[r2SCAN] MoSn2 in I4/mcm: density = 8.88 g/cm³, cohesive energy = 3.98 eV/atom, states at Fermi level = 0.402 per eV per atom
[r2SCAN] SrCa2Ti2O7 in #36: density = 4.25 g/cm³, energy above competing phases = 12 meV/atom, cohesive energy = 6.34 eV/atom